First-principles data

spin-polarised G₀W₀@r2SCAN predicts that Mg3VS4 in Pm-3m (start: r²SCAN) has a G0W0 quasiparticle energy of the lowest unoccupied d level measured from E_C (r2SCAN start) of 0.00 eV.